Simulation summary

Task: estimate the RPBE on r2SCAN geometries result for Al migration by the vacancy mechanism in HfC [Fm-3m] (on Hf's site, paired with a vacancy of Hf) (remark: not checked against measurements).
Answer: binding energy of the solute–vacancy pair (positive values mean binding) 1.23 eV

Q: What does DFT-r2SCAN give for an O atom (bonded to 2 In and 1 Zn at 2.04 to 2.18 Å) in amorphous indium-zinc oxide (2:1 In:Zn) (defect-free, quenched sample 4) (remark: such values missed their lab check; a learned potential made the glass)?
A: The ¹⁷O quadrupole coupling C_Q (eQV_zz/h) is 3.80 MHz and the EFG asymmetry parameter η is 0.79.

Q: What does DD-r2SCAN give for substitutional Ni on the Al site in α-alumina [R-3c, no. 167] (net spin 1 μB at charge 0 and 2 μB at charge -1) (remark: a lower electronic state was found; such values missed their lab check)?
A: The PL band width W(0 K) for electron capture by the 0 state is 0.82 eV and the PL FWHM (0 K, hole capture, initial charge -1) is 0.66 eV.

Q: What does a mean-field microkinetic model on rev-vdW-DF2 (worse than guessing on published processes) give for AB-type thermal ALD of CoSi (A = Co(TMEDA)Cl$_{2}$, B = SiH$_{2}$Cl$_{2}$) on the Co,Si-terminated CoSi(100) surface (doses: 10 Pa for 2 s then 100 Pa for 10 s, with 5 s purges, tmeda: tetramethylethylenediamine) (remark: this model missed its lab check; growth from the precursor alone may be false; the precursor already loosens a ligand as it lands; the model has no sink for the precursor's carbon, so any that stays limits growth; some by-products' volatility is assumed; no growth of CoSi; that may be false, as this functional puts deposition too far uphill)?
A: The net GPC (Si, 100 °C) is 0.0052 atoms/nm².